Computed values

BaMg<sub>4</sub>Pd in Pmma, #51, neutral magnesium antisite on the palladium site (Mg<sub>Pd</sub>), 24-atom cell by SG4 → density of states within about 0.4 eV of the Fermi level 0.623 states/eV per atom
Zr<sub>2</sub>Co<sub>6</sub>B in Fm-3m, #225, iron atom occupying a cobalt lattice site (Fe<sub>Co</sub>), 1 in 24 by r²SCAN → density of states within about 0.4 eV of the Fermi level 0.416 states/eV per atom, spin polarisation near the Fermi level -61.76 %, net spin moment of the cell 12.31 μB, largest spin moment on one atom 1.456 μB
Sc3ZrSb2 in P-4m2, neutral Zr-on-Sb antisite, 24-atom cell by LDA → density of states within about 0.4 eV of the Fermi level 0.957 states/eV per atom
Ti<sub>2</sub>InN MAX phase by TM → density of states within about 0.4 eV of the Fermi level 0.526 states/eV per atom
Au<sub>8</sub>AgZn<sub>5</sub> in I-4, #82 by GGA-PBEsol → density of states within about 0.4 eV of the Fermi level 0.281 states/eV per atom
SnCSi<sub>6</sub> in I2<sub>1</sub>2<sub>1</sub>2<sub>1</sub>, #24 by LDA → density of states within about 0.4 eV of the Fermi level 0.081 states/eV per atom
Sc<sub>3</sub>Co<sub>2</sub>Pd in P4/mmm, #123, neutral scandium antisite on the cobalt site (Sc<sub>Co</sub>), 24-atom cell by r²SCAN+rVV10 → density of states within about 0.4 eV of the Fermi level 0.448 states/eV per atom, spin polarisation near the Fermi level 27.77 %, net spin moment of the cell 3.482 μB, largest spin moment on one atom 1.267 μB
Ir<sub>4</sub>NbSn<sub>7</sub> in Immm, #71, close pair by optPBE-vdW → density of states within about 0.4 eV of the Fermi level 0.390 states/eV per atom
MoSi2-type Ti<sub>2</sub>Pd in I4/mmm, #139 by GAM → density of states within about 0.4 eV of the Fermi level 0.813 states/eV per atom
RuSnPb<sub>7</sub> in P-6, #174 by r²SCAN → density of states within about 0.4 eV of the Fermi level 0.522 states/eV per atom, shear modulus (Hill average) 9.27 GPa, Young's modulus (Hill average) 26.07 GPa, Poisson's ratio (Hill average) 0.405, longitudinal speed of sound in a polycrystal 2.306 km/s, transverse speed of sound in a polycrystal 0.920 km/s
Fe<sub>3</sub>Pd<sub>13</sub> in Amm2, #38, platinum atom occupying a palladium lattice site (Pt<sub>Pd</sub>) (site 3 of 7), 1 in 26 by r²SCAN+rVV10 → density of states within about 0.4 eV of the Fermi level 0.736 states/eV per atom, spin polarisation near the Fermi level -45.25 %, net spin moment of the cell 28.76 μB, largest spin moment on one atom 3.582 μB
Ag2V2TiS6 in C2/m by r²SCAN → density of states within about 0.4 eV of the Fermi level 0.458 states/eV per atom